DFT results

When Bi2VHf6 (P31m) is calculated with OFR2, the density of states within about 0.4 eV of the Fermi level is 0.769 states/eV per atom.
When a neutral Bi vacancy in Ba5BiAs2 (I4/mcm) (32-atom cell) is calculated with vdW-DF-cx, the density of states within about 0.4 eV of the Fermi level is 0.541 states/eV per atom.
We ran SG4 on Al substituting for Ga in CuGaGe (F-43m) (1 in 8) and found that its density of states within about 0.4 eV of the Fermi level is 0.334 states/eV per atom.
We ran HSEsol on Pd2Nb3 (I4/mmm) and found that its density of states within about 0.4 eV of the Fermi level is 0.600 states/eV per atom.
We ran r2SCAN on Ti4C3Ge MAX phase and found that its density of states within about 0.4 eV of the Fermi level is 0.272 states/eV per atom.
We ran optB88-vdW on a neutral missing hafnium atom (14-fold site) in GaInCu2Pd2Hf2 (P-4m2) (calculated in a cell of 32 atoms) and found that its density of states within about 0.4 eV of the Fermi level is 0.456 states/eV per atom.
We ran LDA on a phosphorus-on-sulfur substitution (next to 2 Mo and 1 Zr) in MoWZr2S8 (Pmm2) (sublattice concentration 1/16) and found that its density of states within about 0.4 eV of the Fermi level is 0.492 states/eV per atom.
We ran PBEsol on a neutral missing nickel atom in Ni4Ru (I4/m) (calculated in a cell of 30 atoms) and found that its density of states within about 0.4 eV of the Fermi level is 1.601 states/eV per atom.
When ZnAg2AsS4 (I-4) is calculated with r2SCAN+SOC (remark: doubtful: the cell's symmetry or starting geometry may have kept it from a lower structure), the density of states within about 0.4 eV of the Fermi level is 0.303 states/eV per atom.
We ran PBEsol on CaYPd8B2 (P-31m) and found that its density of states within about 0.4 eV of the Fermi level is 0.304 states/eV per atom.
We ran HSE06 on a neutral missing niobium atom (site 4 of 4) in InNb15 (Pm-3m) (calculated in a cell of 32 atoms) and found that its density of states within about 0.4 eV of the Fermi level is 0.880 states/eV per atom.
We ran r2SCAN on Mg substituting for Ni (site 1 of 2) in SrNi4O8 (R-3m) (25% Mg) and found that its density of states within about 0.4 eV of the Fermi level is 0.009 states/eV per atom, its net spin moment of the cell is 0.000 μB and its largest spin moment on one atom is 0.000 μB.